First-principles data

Task: estimate the DFT (r2SCAN) result for an arsenic interstitial in hafnon (hafnium(IV) silicate).
Answer: Bader charge on As for defect charge state q = +5 2.84 e, Bader charge on As for defect charge state q = +3 1.73 e, Bader charge on As for defect charge state q = +1 0.52 e, Bader charge on As for defect charge state q = -1 -0.58 e, Bader charge on As for defect charge state q = -3 -1.52 e and Bader charge on As for defect charge state q = -5 -1.63 e